DFT results

## W at the (10-11)[1-210] symmetric tilt grain boundary in hcp Ru, substituting for Ru, 2.53 solute atoms per nm²
LAK + Landauer transport results
remark: the same calculation in r2SCAN missed its lab check on pure metals' clean boundaries; may not be converged
additional specific resistance due to the solute: 0.083 fΩ m²
areal resistance: 0.371 fΩ m²
mean electron reflectivity: 37.6 %
Landauer–Büttiker conductance per unit area: 1.016 ×10¹⁵ S/m²

## the reaction SiHI2* → SiI2* + H* on Si-terminated tetragonal WSi2(112)
harmonic transition-state theory on rev-vdW-DF2 results
remark: this method missed its lab check on barriers; no saddle, as the path falls straight to the products
log10 of the forward rate constant in s⁻¹ at 200 °C: 9.5
log10 of the forward rate constant in s⁻¹ at 300 °C: 9.9
log10 of the forward rate constant in s⁻¹ at 400 °C: 10.3

## (NH$_{2}$ + H)/AlN(10$\bar{1}$0) at full coverage (one NH$_{2}$ atop each surface Al, one H atop each surface N), band of the wag of NH2 bonded to Al (one mode per cell) at the reacting site after the step N-H* + HfCl4 → N-HfCl3* + HCl, slab model with a cell area of 0.9 nm²
HSE06-D3(BJ) results
remark: not checked against measurements; the product may have lower forms; less sure, as it couples to atoms that were held
IR band intensity per simulation cell (electric field along the surface normal): 1.7 km/mol

## 180° domain boundary on (11$\bar{2}$0) in wurtzite Al$_{0.917}$Sc$_{0.042}$Y$_{0.042}$N, {11-20} inversion domain boundary, 240 sites, one random draw of the alloy disorder
r2SCAN+rVV10 results
single-domain lattice constant a: 3.151 Å
c-axis length of the single-domain crystal: 5.015 Å

## hydroxylated m-HfO$_{2}$(001) surface at a bridging OH coverage of 7.6 nm⁻², band of the symmetric Si-C stretch of CH3 bonded to Si (one mode per cell) at the reacting site after the step O-H* + SiMe3(NMe2) → O-SiMe3* + HNMe2, slab model with a cell area of 1.1 nm²
rev-vdW-DF2 results
remark: such values missed their lab check in r2SCAN+rVV10; the product may have lower forms
band position (harmonic approximation): 603 1/cm

## wurtzite GaN with Sc on 16.7% of the cation sites, (0001) film at +1% biaxial strain, one quasi-random Ga40Sc8N48 cell, uniform polarization reversal through the layered hexagonal structure
r2SCAN+rVV10 results
remark: not checked against measurements
switching barrier E$_{b}$: 395.4 meV per formula unit
total energy change on polarization reversal with the dopant configuration frozen: 0.2 meV per formula unit

## SiC (space group No. 186), recoiling Si atom, 4H, [1 -0.01 -0.99 -0.23] PKA from one of the symmetry-inequivalent sites, CN = 4 (C), 192-atom box, 0 K, 4° off a NN direction, impact parameter b = 0.1 Å for C at 1.9 Å downrange
r2SCAN molecular dynamics results
remark: not checked against measurements; from the kinematics of one head-on collision with a free atom
threshold Xe ion energy for any lasting displacement damage: 33.9 eV
electron beam energy threshold for any lasting displacement damage: 209 keV

## In-Zn-O in the amorphous phase (In:Zn at. ratio 1:1), O atom (bonded to 2 In and 2 Zn; 2.89 Å from the defect) at an O vacancy (charge 0; the missing O was bonded to 1 In and 3 Zn; nearest metals Zn at 1.4 Å, Zn at 1.8 Å, Zn at 1.9 Å, In at 2.3 Å and Zn at 3.0 Å)
HSE06 on r2SCAN geometries results
remark: such values missed their lab check; a learned potential made the glass
C_Q(¹⁷O): -2.39 MHz